Calculated properties

* wurtzite GaN alloyed with Sc at 33.3% of cation sites, where Sc-containing and Sc-free basal cation planes alternate, stress-free, Ga32Sc16N48 cell, lowest unconstrained path found for polarization reversal in 48 formula units: r²SCAN (remark: not checked against measurements) switching barrier 82.8 meV per formula unit
* wurtzite-structure AlN with 50% of its cation sites occupied by Ga, stress-free, one quasi-random Al24Ga24N48 cell, lowest unconstrained path found for polarization reversal in 48 formula units: PBEsol (remark: not checked against measurements) switching barrier 102.5 meV per formula unit